Calculations on an O atom (bonded to 1 Ga and 3 Zn; 3.20 Å from the defect) at an O vacancy (charge +2; the missing O was bonded to 1 In, 1 Ga and 2 Zn; nearest metals Ga at 2.2 Å, In at 2.4 Å, Zn at 2.7 Å, Zn at 2.9 Å and Ga at 3.3 Å) in amorphous InGaZnO$_4$ generated with a cooling rate of 270 K/ps with LAK on r2SCAN geometries (remark: such values missed their lab check; a learned potential made the glass) yield a ¹⁷O quadrupolar coupling constant C_Q of -2.97 MHz.